Simulation summary

We ran r²SCAN+D3(BJ)-ATM on CaGaAsO (space group No. 186) (constrained to the CaAlAsO lattice) and found that its min. optical phonon freq. at Γ (imag. as negative) is 63.75 cm^-1, its average ε∞ is 6.910, its long-wavelength index of refraction (isotropic average) is 2.629 and its extraordinary minus ordinary refractive index is -0.568.

When MoCo (space group P4/mmm) (-2% biaxial strain in the (001) plane) is calculated with DFT (r2SCAN), the min. optical phonon freq. at Γ (imag. as negative) is 183.1 cm^-1.

When YSc₂AlN₄ (space group No. 47) is calculated with hybrid DFT (HSE06), the min. optical phonon freq. at Γ (imag. as negative) is -184.0 cm^-1.

We ran DFT (PBEsol) on Mg₃Y₆Cu₂Ni (space group No. 65) (+0.5% (010) biaxial strain) and found that its min. optical phonon freq. at Γ (imag. as negative) is 59.04 cm^-1.

When Rb2AgIrCl6 (space group P-3m1) is calculated with DFT (PBEsol), the min. optical phonon freq. at Γ (imag. as negative) is 44.96 cm^-1, the average ε∞ is 3.210 and the long-wavelength index of refraction (isotropic average) is 1.792.

We ran PET-OMat-S (machine-learned potential) on ordered ScTe₀.₅S₀.₅ (space group No. 160) (+1% (11-20) biaxial strain) and found that its min. optical phonon freq. at Γ (imag. as negative) is 133.2 cm^-1.

We ran BEEF-vdW on SrAuZnGa (space group No. 160) and found that its min. optical phonon freq. at Γ (imag. as negative) is 51.17 cm^-1.

When CdSe (space group No. 136) (+1.2% shear deformation between [110] and [001]) is calculated with hybrid DFT (HSE06), the min. optical phonon freq. at Γ (imag. as negative) is 17.48 cm^-1.